First-principles data

| formula | symmetry | system | theory | remark | net magnetization [μB/atom] |
|---|---|---|---|---|---|
| UCuC₂ | P4/nmm | - | hybrid DFT (HSE06) | - | 0.31 |
| MnAl₂Ge (001) | Cmcm | 7.9 Å film | DFT (r2SCAN) | - | 0.20 |
| BaCo₂F₆ (112̄0) | P3̄1m | 5.3 Å film | DFT (r2SCAN) | - | 0.67 |
| Co₂NiGa₃ (110) | P4/mmm | 7.9 Å film | hybrid DFT (HSE06) | - | 0.52 |
| CeGaO3 | Pnma | (001) surface, 8.1 Å film | PBEsol+SOC | - | 0.08 |
| TiPd2 | - | (001) film, about 9 Å thick, with Co for the outermost Pd | DFT (PBEsol) | - | 0.15 |
| iron dititanate (FeTi₂O₅) | Cmcm | (001) slab, 5.0 Å film | hybrid DFT (HSE06) | - | 0.50 |
| MnGe₂ | Fmmm | - | MS0 | - | 0.33 |
| Fe4Pt5Ni4 | I4/m | (101) surface, 3.4 Å film | DFT (r2SCAN) | - | 1.53 |
| CoSeBr | Pmmn | - | TASK | - | 0.02 |
| dysprosium oxyfluoride (DyOF) | R3̄m | - | PBEsol+SOC | - | 1.64 |
| Ni₃AgCo₂Sn₂ | Pm | - | DFT (PBEsol) | - | 0.28 |
| GdPdIn | P6̄2m | - | DFT (PBEsol) | - | 2.38 |
| MoGaO3 | C2/c | (110) surface, 13.4 Å film | DFT (r2SCAN) | not the ground state | 0.40 |
| ZrTi4Co | P4/mmm | - | hybrid DFT (HSE06) | - | 0.07 |
| CuB2C8N8 | C2/m | - | r2SCAN+D3(BJ) | - | 0.05 |
| NbV₂Ga₂ (001) | C2/m | 4.8 Å film | DFT (r2SCAN) | - | 0.82 |
| Co4PdNi | Amm2 | (110) surface, 4.3 Å film | hybrid DFT (HSE06) | doubtful: the cells may be in different spin or electronic states, so their differences needn't come from the stated change | 1.57 |
| TaFe (110) | Pm3̄m | 6.4 Å film | DFT (LDA) | - | 0.03 |
| MnFe₂Ga (010) | Immm | 8.0 Å film | hybrid DFT (HSE06) | - | 2.36 |
| Hf₆FeCo₂N₆ | Fmmm | - | MS1 | - | 0.09 |
| MnIrCl₆ | C2 | sheet, 2 layers | r2SCAN+rVV10 | - | 0.50 |
| RhCo₄ (0001) | R3̄m | 10.1 Å film | DFT (r2SCAN) | - | 1.56 |
| corundum-type vanadium sesquioxide (112̄0) | - | 9.5 Å film | vdW-DF | - | 0.79 |
| Mn5ZnGa2 | I4/mmm | - | r2SCAN+SOC | - | 1.87 |
| TiPt₂Al₄ (112̄0) | R3̄m | 10.7 Å film | MVS | - | 0.03 |
| MgVI₄ | P2/m | - | HSE06+D3 | - | 0.50 |
| CoPt₈ (100) | I4/mmm | 16.5 Å film | hybrid DFT (HSE06) | - | 0.60 |
| Mg₄NiO₅ (100) | C2/m | 4.3 Å film | PBEsol+SOC | doubtful | 0.10 |
| CoPd4Al5 | P4/mmm | (101) surface, 5.8 Å film | hybrid DFT (HSE06) | - | 0.14 |
| Ru4FeAl5 | P4/mmm | (110) surface, 4.2 Å film | DFT (PBEsol) | - | 0.08 |
| FeGaGe | Fddd | - | hybrid DFT (HSE06) | - | 0.59 |